| formula | symmetry | functional | result |
|---|---|---|---|
| In2CrF5 | P-1 | r2SCAN+U+rVV10 | average on-site harmonic force constant for indium 46 N/m; average on-site harmonic force constant for chromium 426 N/m; average on-site harmonic force constant for fluorine 104 N/m |
| CsLaZnTe3 | Cmcm | r2SCAN+rVV10 | average on-site harmonic force constant for cesium 25 N/m; average on-site harmonic force constant for lanthanum 101 N/m; average on-site harmonic force constant for zinc 65 N/m; average on-site harmonic force constant for tellurium 78 N/m |